AlGa2Sr(110) slab (space group Pnma, no. 62), 9.1 Å film by DFT-PBEsol -> density of states N(E) averaged over approximately EF ± 0.2 eV 0.453 states/eV per atom
NiCuAl4 (space group P-3m1) by DFT-PBEsol -> density of states N(E) averaged over approximately EF ± 0.2 eV 0.362 states/eV per atom
Y5LaSb6(010) slab (space group C2/m, no. 12), 13.1 Å film by DFT-PBEsol -> density of states N(E) averaged over approximately EF ± 0.2 eV 0.319 states/eV per atom
HfLa4As5 (space group I4, no. 79) by hybrid DFT (HSE06) -> density of states N(E) averaged over approximately EF ± 0.2 eV 0.186 states/eV per atom